First-principles data

We ran r²SCAN+U on cubic Cs2RbPuF6 (space group Fm-3m) and found that its n(Pu 5f) per atom summed over filled states is 5.2, its centre of gravity of the occupied Pu 5f states with respect to the top of the valence band is -0.36 eV, its n(F 2p) per atom summed over filled states is 5.6 and its centre of gravity of the occupied F 2p states with respect to the top of the valence band is -5.16 eV.
When Zr5CuIn3 (space group P-62m) is calculated with r2SCAN meta-GGA, the n(Zr 4d) per atom summed over filled states is 3.0, the zirconium 4d band centre (filled states only, Fermi level at zero) is -1.37 eV, the n(Cu 3d) per atom summed over filled states is 9.6, the copper 3d band centre (filled states only, Fermi level at zero) is -3.23 eV, the n(In 5s) per atom summed over filled states is 1.2 and the indium 5s band centre (filled states only, Fermi level at zero) is -5.70 eV.
We ran r2SCAN meta-GGA on La2TiPd3Sb4 (space group P-4m2) and found that its n(La 5d) per atom summed over filled states is 2.1, its lanthanum 5d band centre (filled states only, Fermi level at zero) is -2.59 eV, its n(La 4f) per atom summed over filled states is 0.2, its lanthanum 4f band centre (filled states only, Fermi level at zero) is -1.78 eV, its n(Ti 3d) per atom summed over filled states is 2.9 and its titanium 3d band centre (filled states only, Fermi level at zero) is -1.51 eV.
We ran r2SCAN meta-GGA on monoclinic BaPd2Sn3 (space group C2/m) and found that its n(Sn 5p) per atom summed over filled states is 2.8 and its tin 5p band centre (filled states only, Fermi level at zero) is -3.02 eV.